## V_O–H complex near the SiO₂/polar GaN interface, interface 1, GaN (0001) (Ga face)/amorphous SiO₂, d = 2.5 Å into the SiO₂
TASK results
remark: one site in one model; the passivant doesn't stay bonded at the defect; the defect moves or rebonds away from this site; the same calculation in HSE06 missed its lab check
E_t − E_v (+3/+1), GaN: 1.11 eV

## near-interface V_Ga at HfO₂/GaN(0001), depth 4.2 Å in GaN, interface 2 = N-polar (0001̄) GaN meeting HfO₂, 4 N nearest neighbours
HSE06 results
remark: one site in one model; the defect moves or rebonds away from this site; includes a wider rearrangement of the stack; not converged with the cell's size; this method missed its lab check
E_t − E_v (+4/+3), GaN: 0.52 eV
trap depth below the GaN conduction band edge, +4/+3 transition: 2.69 eV
(+4/+3) charge transition level above the VBM of amorphous HfO₂: 1.16 eV
E_c − E(+4/+3), amorphous HfO₂: 4.39 eV

## Si on Ga's site near the interface of Si3N4 on the polar faces of GaN, 1.5 Å into the GaN from interface 2, the N face, (000-1), of GaN against Si3N4, at a site bonded to 4 N
HISS results
remark: one site in one model; one charge is only metastable; the same calculation in HSE06 missed its lab check
E_t − E_v (+1/-1), GaN: 4.99 eV